{"compound": "hexagonal V3Ti2Ge3", "space_group": "P6_3/mcm, #193", "system": "on the lattice of Hf3Ti2Ge3", "method": "DFT-PBEsol", "magnetic moment [μB per atom]": 0.34}
{"compound": "monoclinic CrMnB8", "space_group": "C2/m, #12", "system": "-1.2% uniaxial strain along [100]", "method": "DFT-PBE", "magnetic moment [μB per atom]": 0.06}
{"compound": "Fe6GeSi", "space_group": "P4/mmm", "method": "DFT-PBEsol", "magnetic moment [μB per atom]": 1.54}
{"compound": "triclinic CuH4CoO4", "space_group": "P-1, #2", "system": "+0.8% uniaxial strain along [100]", "method": "rVV10", "magnetic moment [μB per atom]": 0.40}
{"compound": "tetragonal BaFe2PbO6", "space_group": "P4/mmm, #123", "system": "on the lattice of SrFe2PbO6", "method": "DFT-PBEsol", "magnetic moment [μB per atom]": 0.72}
{"compound": "orthorhombic FeNbO4", "space_group": "F222, #22", "method": "DFT-PBEsol", "magnetic moment [μB per atom]": 0.00}
{"compound": "tetragonal MnFe2Pd9", "space_group": "P4/mmm, #123", "system": "on the lattice of MnFe2Ni9", "method": "DFT-PBE", "magnetic moment [μB per atom]": 1.01}
{"compound": "NbCo", "space_group": "Pm-3m", "method": "DFT-PBEsol", "magnetic moment [μB per atom]": 0.84}
{"compound": "tetragonal Sr3Fe2O5Br2", "space_group": "I4/mmm, #139", "system": "+2.25% uniaxial strain along [001]", "method": "PBE+D3(BJ)", "magnetic moment [μB per atom]": 0.65}
{"compound": "orthorhombic Co3Pd3In2Sn2", "space_group": "Pmm2, #25", "system": "on the lattice of Co3Pd3In2Bi2", "method": "PBE+rVV10L", "magnetic moment [μB per atom]": 0.30}
{"compound": "tetragonal PrFe2GaBi", "space_group": "I4mm, #107", "method": "DFT (LDA)", "remark": "4f moments left out", "magnetic moment [μB per atom]": 0.30}
{"compound": "monoclinic VSnS4", "space_group": "C2/m, #12", "system": "+2.4% uniaxial strain along [001], other dimensions held", "method": "DFT (LDA)", "magnetic moment [μB per atom]": 0.00}